compound; symmetry; case; functional; remark; result
orthorhombic Sr3InAlSi2; No. 44; -; HSE06; doubtful: it includes the strain energy of another functional's geometry; energy of formation -0.43 eV per atom
tetragonal SrMgPt2Sn; No. 119; (100) surface plane, film thickness 8.7 Å; r2SCAN; -; "mean distance to the nearest neighbour 2.745 Å; distance between the film's outermost nuclei 6.645 Å; shortest distance between two atoms 2.585 Å"
orthorhombic SrNi5P2; No. 71; (100) surface plane, film thickness 9.1 Å; PBEsol; -; density of states within about 0.2 eV of the Fermi level 0.688 states/eV per atom
hexagonal Ti4InBiN2; No. 187; -; PET-OMAD-S (machine-learned potential); -; "elastic constant C44 57.58 GPa; Poisson's ratio (Hill average) 0.292; longitudinal speed of sound in a polycrystal 5.253 km/s; transverse speed of sound in a polycrystal 2.844 km/s; elastic Debye temperature 386.9 K"
cubic La6In2CO; No. 225; substitutional zinc impurity at the indium site, 1 out of 8; r2SCAN+rVV10; -; density of states within about 0.4 eV of the Fermi level 0.555 states/eV per atom
Sc4GaC2Sb; P-6m2; neutral C vacancy, 32-atom cell; r2SCAN; -; "mean outward shift of the defect site's first shell of neighbours 0.089 Å; largest shift of a host atom 0.245 Å"
orthorhombic BaSr2Ga2Si2; No. 71; -; PET-OMat-S (machine-learned potential); -; volume 28.6 Å³ per atom
H4Pb2CuO4Cl2; P4mm; Br substituting for Cl (1-fold site), 1 in 4; PBEsol; -; "net spin moment of the cell 1.999 μB; largest spin moment on one atom 0.601 μB"
monoclinic MnCo2CuN; No. 10; substitutional zinc impurity at the copper site, 1 out of 6; r2SCAN; -; "density of states within about 0.4 eV of the Fermi level 0.541 states/eV per atom; spin polarisation near the Fermi level -51.99 %; net spin moment of the cell 38.86 μB; largest spin moment on one atom 3.243 μB"
monoclinic Sc4SbTe3S; No. 8; -; r2SCAN; -; "density 5.058 g/cm³; mean distance to the nearest neighbour 2.786 Å; lattice constant a 13.50 Å; lattice constant b 4.004 Å; lattice constant c 9.940 Å; β of the conventional cell 118.9 °"
V4W3Mn; P4/mmm; (110) surface, 10.6 Å film; r2SCAN; -; work function 4.80 eV
BaHAt; P4/nmm; -; HSE06; -; "lattice constant a 4.767 Å; lattice constant c 8.166 Å; density 6.233 g/cm³; mean distance to the nearest neighbour 3.027 Å; shortest distance between two atoms 2.720 Å"
Pt4Ni4Ga; -; thin (100)-oriented layer, slab thickness of about 8 Å, surface indexed in the ordered cell; r2SCAN; doubtful; net moment 0.41 μB per atom
hexagonal Nb4B2SnAs; No. 187; (11-20) surface plane, film thickness 6.6 Å; HSE06; -; density of states within about 0.2 eV of the Fermi level 0.394 states/eV per atom
rhombohedral ScIn2GaN4; No. 160; substitutional phosphorus impurity at the nitrogen site (next to 3 Ga and 3 In), x_P = 25%; r2SCAN; -; "lattice constant a 3.326 Å; lattice constant c 33.20 Å; mean distance from the doped site to its 6 nearest neighbours 2.558 Å; change in volume per atom 15.35 %"
CdSn3Se4; R-3m; neutral Cu interstitial, 32-atom cell; PBEsol; -; computed gap between filled and empty levels 0.000 eV
CsBi2F7; -; (100) film, about 7 Å thick (on the ordered crystal's own axes); HSEsol; -; electron affinity 2.46 eV
trigonal Fe2Co2PtNi; No. 164; (10-10) surface plane, film thickness 14.0 Å; HISS; -; computed band gap 0.00 eV
monoclinic CsRbO2Cl; No. 8; (010) surface plane, film thickness 9.7 Å; mBEEF; -; work function 4.34 eV
orthorhombic Ga5P3Sb2; No. 44; (100) surface plane, film thickness 8.1 Å; MS-B86bl; -; computed smallest direct gap 1.143 eV
PbCd3Se2Te2; Pm; neutral Se interstitial, 32-atom cell, from the pure elements; MS-PBEl; doubtful: it includes the strain energy of another functional's geometry; defect formation energy 0.81 eV
MgPt3Ga3; R-3; (10-11) surface, 11.0 Å film; HISS; -; work function 4.57 eV
monoclinic V3Co7; No. 12; (100) surface plane, film thickness 12.4 Å; LDA; doubtful; "density of states within about 0.2 eV of the Fermi level 0.969 states/eV per atom; spin polarisation near the Fermi level -17.25 %; largest spin moment on one atom 0.897 μB"
monoclinic FrAsSe3; No. 4; (100) surface plane, film thickness 14.8 Å; r2SCAN; -; "mean distance to the nearest neighbour 2.591 Å; distance between the film's outermost nuclei 14.09 Å; shortest distance between two atoms 2.241 Å"
monoclinic Pd2Au2Ag3; No. 12; (001) surface plane, film thickness 12.5 Å; PBEsol; -; density of states within about 0.2 eV of the Fermi level 0.292 states/eV per atom
Heusler LiNi2Ge; -; substitutional manganese impurity at the nickel site, 1 out of 16; PET-OMat-S (machine-learned potential); -; substitution energy 0.70 eV
YHf2N3; Immm; -; HSE06; -; density of states within about 0.4 eV of the Fermi level 0.207 states/eV per atom
beta-SiC; -; substitutional vanadium impurity at the silicon site, 1 out of 27; WC; -; "net spin moment of the cell 0.993 μB; largest spin moment on one atom 0.814 μB"
HfTi2Si3; C2; -; r2SCAN; -; "transverse speed of sound in a polycrystal 3.926 km/s; elastic Debye temperature 519.3 K"
rhombohedral In4GaAl2As7; No. 160; neutral aluminum vacancy defect (site 2 of 2), supercell of 42 atoms; HSE06; doubtful; "net spin moment of the cell 0.500 μB; largest spin moment on one atom 0.093 μB"
monoclinic InGa2TeSSe; No. 8; -; r2SCAN+D3(BJ); -; "mean distance from Te to its 3 nearest neighbours 2.681 Å; mean distance from S to its 3 nearest neighbours 2.453 Å"
BaRuZnP; -; thin (100)-oriented layer, about 8 Å thick, orientation given in the ordered crystal's axes, with osmium in place of the outermost ruthenium; r2SCAN; -; work function 2.83 eV